| Crystal | Space group | System | Functional | Result |
|---|---|---|---|---|
| WMoTe4 | P-6m2 | neutral Te interstitial, under -1.5% of biaxial strain in the (0001) plane, 24-atom cell | rev-vdW-DF2 | calculated energy of the lowest unoccupied state relative to the highest occupied state 0.000 eV |
| Ge2HfO8Sn | Cmm2, #35 | neutral Hf-on-Ge antisite defect (site 2 of 2), 24 atoms per supercell | r2SCAN meta-GGA | mean outward relaxation of the nearest neighbours around the defect 0.114 Å; maximum host-atom displacement 0.151 Å |